formula, symmetry, system, method, remark, result
PdCoNi6, Pmm2, -, MACE-MPA-0 (machine-learned potential), -, K_0 201 GPa
Zr2CrAu, P4/mmm, -, HSE, doubtful: it includes the strain energy of another functional's geometry, E_form 0.01 eV/atom
SnGeO₄, Cmmm, -, DFT-LDA, -, isotropic shear modulus μ (Hill approximation) 113.1 GPa; aggregate Young's modulus Y (VRH) 292.4 GPa; ν (Hill average) 0.293; aggregate compressional wave velocity V_P 7.562 km s⁻¹; transverse elastic wave velocity in the polycrystal 4.093 km s⁻¹
Mo₄CrAlN₂, P-6m2, -, r²SCAN, -, mean atomic volume 12.5 Å³ per atom
Hf4WS4Se6, P3m1, -, r²SCAN+rVV10, -, mean atomic volume 23.1 Å³ per atom
CrPt₆Bi, P4/mmm, -, PET-OMat-S (machine-learned potential), -, mean atomic volume 16.6 Å³ per atom
GdCuSTe, R-3m, +1% uniaxial strain along [0001], HSE, -, largest single-site spin moment (m_max) 6.870 μB
Li₂CuAsS₄, I-42m, -, MACE-MPA-0 (machine-learned potential), -, mean atomic volume 20.0 Å³ per atom
CsRbV2N4, F-43m, -1.2% biaxial strain in the (001) plane, MS-PBEl, -, E(ε) − E(0) 2.260 meV per atom; average of the two in-plane principal stresses (tension taken as positive) -1.534 GPa
CoNiMn2, P-6m2, -, MACE-MPA-0 (machine-learned potential), -, K_0 173 GPa
Ni₃Te₂, Cmcm, -, vdW-DF3-opt2, -, calculated band gap 0.00 eV
Nb₈Sn₃AuC₄, Imm2, under 6 GPa pressure, optB86b-vdW, -, calculated band gap 0.00 eV